Simulation summary

With ωB97X-D3(BJ), we obtain for the transition state of the gas-phase protolysis Pt(MeCp)(CH3)2Cl + HCl → Pt(MeCp)(CH3)Cl2 + CH4 (singlet path, step 2 of 2) a H–C distance (bond formed in the reaction) of 1.13 Å and a Mayer bond order (MBO) of the H–C bond created during the reaction of 0.80.
With ωB97X-D3(BJ), we obtain for the product complex for the gas-phase protonolysis reaction Rh(CH2CHCH2)(CO)2 + HBr → RhBr(CO)2 + CH3CHCH2 (spin multiplicity 1) a H–C distance (bond formed in the reaction) of 1.10 Å and a Mayer bond order (MBO) of the H–C bond created during the reaction of 0.96.
With ωB97X-D3(BJ), we obtain for the transition state of the gas-phase reaction Ru(cyclo[CHCHCHCHN])(EtCp) + Si(NH2)4 → Ru(cyclo[CHCHCHCHN])(NHSi(NH2)3) + EtCpH (singlet path; second reactant: a molecular model of an amino group; surface modeled: silicon nitride; EtCpH: 1-ethylcyclopentadiene) (remark: another of the model's groups binds in the highest saddle, which may lie too low) a r(H–C) for the bond being formed of 1.32 Å and a Mayer bond order of the developing hydrogen–carbon bond of 0.58.
With ωB97X-D3(BJ), we obtain for the product complex of the gas-phase protolysis Mo(CH2CHCH2)Cp(CO)2 + HBr → MoCpBr(CO)2 + CH3CHCH2 (spin multiplicity 1) a H–C distance (bond formed in the reaction) of 1.10 Å and a Mayer bond order (MBO) of the H–C bond created during the reaction of 0.96.
With ωB97X-D3(BJ), we obtain for the transition state of the gas-phase protolysis Pt(CH3)3Cp + N2H4 → Pt(NH2NH)(CH3)3 + CpH (via the spin-singlet route) a r(H–C) for the bond being formed of 1.32 Å and a Mayer bond order of the developing hydrogen–carbon bond of 0.58.
Calculations on the gas-phase protolysis Pt(CH3)2(cod) + (CH3)3CNH2 → Pt((CH3)3CNH)(CH3)(cod) + CH4 (cod: 1,5-cyclooctadiene) with ωB97X-D3(BJ) yield a length of the new hydrogen–carbon bond in the second reaction product of 1.10 Å and a MBO of the newly formed H–C bond in product 2 of 1.00.
Calculations on the saddle point for the gas-phase Sn(CH3O)2(CH3)2 + CH3OH → Sn(CH3O)3(CH3) + CH4 protonolysis reaction (via the spin-singlet route) with ωB97X-D3(BJ) yield a r(H–C) for the bond being formed of 1.45 Å and a Mayer bond order of the developing hydrogen–carbon bond of 0.44.
With ωB97X-D3(BJ), we obtain for the pre-reactive complex in the gas-phase reaction of Al(CH3)2Cl with (CH3)2NNH2 forming Al(CH3N(CH3)NH)(CH3)Cl and CH4 (spin multiplicity 1) a H–C distance (bond formed in the reaction) of 2.91 Å and a Mayer bond order (MBO) of the H–C bond created during the reaction of 0.00.
With ωB97X-D3(BJ), we obtain for the transition state of the gas-phase protolysis Mo(CH2CHCH2)Cp(CO)2 + CH3CH(CH3)OH → Mo(CH3CH(CH3)O)Cp(CO)2 + CH3CHCH2 (via the spin-singlet route) a r(H–C) for the bond being formed of 1.35 Å and a Mayer bond order of the developing hydrogen–carbon bond of 0.58.
With ωB97X-D3(BJ), we obtain for the reactant complex of the gas-phase protolysis Pt(CH3)2(cod) + CH3CH2OH → Pt(CH3CH2O)(CH3)(cod) + CH4 (singlet; cod: 1,5-cyclooctadiene) a H–C distance (bond formed in the reaction) of 2.81 Å and a Mayer bond order (MBO) of the H–C bond created during the reaction of 0.00.
With ωB97X-D3(BJ), we obtain for the transition state of the gas-phase protolysis Pt(CH3O)(CH3)2Cp + CH3OH → Pt(CH3O)2(CH3)Cp + CH4 (via the spin-singlet route) a r(H–C) for the bond being formed of 1.30 Å and a Mayer bond order of the developing hydrogen–carbon bond of 0.53.
With ωB97X-D3(BJ), we obtain for the product complex of the gas-phase protolysis Ru(MeCp)2 + HI → Ru(MeCp)I + MeCpH (singlet; MeCpH: 1-methylcyclopentadiene) a H–C distance (bond formed in the reaction) of 1.09 Å and a Mayer bond order (MBO) of the H–C bond created during the reaction of 0.94.
Calculations on the transition state of the gas-phase protolysis Ir(EtCp)(CO)2 + HCl → IrCl(CO)2 + EtCpH (singlet path; EtCpH: 1-ethylcyclopentadiene) with ωB97X-D3(BJ) yield a r(H–C) for the bond being formed of 1.28 Å and a Mayer bond order of the developing hydrogen–carbon bond of 0.57.
With ωB97X-D3(BJ), we obtain for the transition state of the gas-phase protolysis Co(CH2CHCH2)(CO)3 + HN(CH3)2 → Co(N(CH3)2)(CO)3 + CH3CHCH2 (triplet path) a r(H–C) for the bond being formed of 1.40 Å and a Mayer bond order of the developing hydrogen–carbon bond of 0.64.